Computed values

r2SCAN+rVV10 predicts that an aluminum adatom on silver (110) has a distance to the nearest Ag atom (at the easiest hop's saddle) of 2.48 Å, a height above the clean surface's outermost atom (at the easiest hop's saddle) of 1.03 Å, a Bader charge (at the easiest hop's saddle) of 0.96 e and a magnitude of its Hirshfeld spin moment (at the easiest hop's saddle) of 0.00 μB.
r2SCAN+rVV10 gives a single adsorbed silver atom on a pseudomorphic silver double layer supported on Ru(0001) (remark: the adatom is metastable, as it's lower once it enters or rearranges the surface; the added element's arrangement is assumed) a distance to the nearest Ag atom (at its lowest site) of 2.70 Å, a height above the clean surface's outermost atom (at its lowest site) of 2.18 Å, a Bader charge (at its lowest site) of 0.06 e and a magnitude of its Hirshfeld spin moment (at its lowest site) of 0.00 μB.